Crystal	System	Functional	Remark	Highest temperature of the ALD window, scanned from 50 to 400 °C [°C]
thermal ALD of Rh on Rh(100) from RhCp(CO)2, then O2, then H2	doses: 10 Pa for 2 s then 100 Pa for 10 s then 100 Pa for 10 s, with 5 s purges	a mean-field microkinetic model on rev-vdW-DF2 (worse than guessing on published processes)	this model missed its lab check; the precursor already loosens a ligand as it lands; the model has no sink for the precursor's carbon, so any that stays limits growth; no sign that the precursor is stable; saturation is unsure, as dense layers rebuild the surface; the precursor may go on decomposing, so the real window may end far lower; the film may be impure	400